Computed values

* monoclinic SnGe$_{2}$SiO$_{8}$ (space group Pm, no. 6): PBE (remark: doubtful: it includes the strain energy of another functional's geometry) ΔH$_{mix}$ relative to Ge$_{3}$SiO$_{8}$ (P2/m) and Sn$_{3}$SiO$_{8}$ (P2/m) 27.98 meV per atom